formula  space group  system  functional  remark  result  lab value
tetragonal manganese dioxide (MnO$_{2}$)  P4$_{2}$nm, tetragonal  uniaxially strained by -0.5% along [110]  r2SCAN  -  lattice constant a 4.377 angstrom; unit-cell parameter c 2.864 angstrom; ρ$_{calc}$ 5.263 g/cm³; mean nearest-neighbour (NN) spacing 1.860 angstrom; minimum first-shell coordination distance d$_{min}$ of Mn 1.859 angstrom; distance from manganese to the furthest atom in its first coordination sphere 1.894 angstrom  unstrained MnO2 (pyrolusite, rutile type, P42/mnm): density = 5.234 g/cm³ (298 K, X-ray density)
rhombohedral ordered Cd$_{0.5}$Zn$_{0.5}$SnO$_{3}$  R3, rhombohedral  -  WC  -  mean atomic volume 12.3 Å³/atom  -
trigonal ordered ZnS$_{0.625}$Se$_{0.375}$  P3m1, trigonal  biaxially strained by +1% in the (0001) plane  Stillinger-Weber (force field)  -  E(ε) − E(0) 1.731 meV/atom; mean in-plane normal stress in the tension-positive convention 1.315 GPa  -
hexagonal PbZnSe$_{2}$  P$\bar{6}$m2, hexagonal  2 GPa  rev-vdW-DF2  -  lattice constant a 3.991 angstrom; unit-cell parameter c 16.65 angstrom; ρ$_{calc}$ 6.226 g/cm³; mean nearest-neighbour (NN) spacing 2.548 angstrom; minimum first-shell coordination distance d$_{min}$ of Pb 2.806 angstrom; distance from lead to the furthest atom in its first coordination sphere 2.806 angstrom  -
orthorhombic Cu$_{5}$ZnP$_{2}$BiAs  Amm2, orthorhombic  -  PBEsol  -  formation energy from the elements 0.14 eV per atom  -
Hf3Zr4Sn  Pmm2  -  LDA  doubtful: it includes the strain energy of another functional's geometry  formation energy from the elements -0.10 eV per atom  -
hexagonal HfTa$_{2}$NbN$_{4}$  P$\bar{6}$m2, hexagonal  ordered P$\bar{6}$m2 structure with 20% unlike-atom pairs  PBE  -  mean atomic volume 10.9 Å³/atom  -
cubic perovskite barium titanium oxide  -  -  PBEsol  -  B$_{0}$ 180 GPa  bulk modulus = 200 GPa (cubic perovskite)